| formula | system | functional | remark | net spin on the atom (in its Voronoi cell) [electrons] |
|---|---|---|---|---|
| Si | substitutional boron dopant neighboring interstitial silicon, charge 0, spin 1/2, about Cs symmetry, nucleus: Si with 1 B at 1.98 Å and 3 Si at 2.36 to 2.53 Å, part of the defect, 1.98 Å from the atom with the most spin | PBEsol on HSE06 geometries | this charge is never the stable one | 0.040 |